DFT results

## TiMnFePt (space group Pmmm), +1.2% uniaxial strain along [001]
GGA-PBEsol results
V/N: 13 Å3/atom

## InB2N3 (space group P-6m2)
DFT-LDA results
calculated E_gap: 0.0 eV

## Cu2SnSeS2 (space group C2/m, no. 12)
PET-OMat-S (machine-learned potential) results
remark: doubtful: it relaxed to a cell whose proportions differ from the given one's by over 8%
bulk modulus B0: 13 GPa

## Zr2Ir2SnAl (space group P-6m2), on the lattice of Zr2Ir2GaAl
AM05 results
remark: doubtful: it relaxed to a cell whose proportions differ from the given one's by over 8%
density of states N(E) averaged over approximately EF ± 0.2 eV: 0.639 states/eV per atom

## C6H12Cl2HgN4S3 (space group P-1)
r2SCAN+rVV10 results
effective mass of electrons: 1.86 m₀

## WB4 (space group Immm), +2.25% shear strain between [100] and [010]
WC results
calculated E_gap: 0.0 eV

## Cu5AgNi2 (space group C2/m, no. 12), +2% biaxial strain in the (010) plane, other dimensions held
GGA-PBEsol results
magnetic moment: 0.0 μB/atom

## YLiO2 (space group P63/mmc)
AM05 results
formation enthalpy: -2.9 eV per atom

## Zn2CuP2O8 (space group P-1, no. 2), -2.4% biaxial strain in the (100) plane
HSE results
calculated E_gap: 3.8 eV

## CrSi (space group P2_1/c, no. 14)
PBEsol+DMFT results
largest local d moment surviving at long times in the paramagnet: 0.332 μB
largest equal-time local magnetic moment of any d shell: 1.975 μB
QP mass enhancement: 1.371

## HgPb3Se2Te2 (space group Amm2, no. 38)
sX-LDA results
calculated E_gap: 0.5 eV

## NaLi2Ba3SbBi2 (space group Imm2)
HSE results
calculated E_gap: 1.2 eV